rev-vdW-DF2 predicts that O2 adsorbed on Ru(0001) precovered with 1.3 dmbd per nm² (1.59 nm² cell, dmbd: 2,3-dimethylbutadiene) (remark: this method missed its lab check on clean surfaces; an adsorbed state may be short-lived) has an adsorption energy E_ads (negative = bound) of -2.32 eV.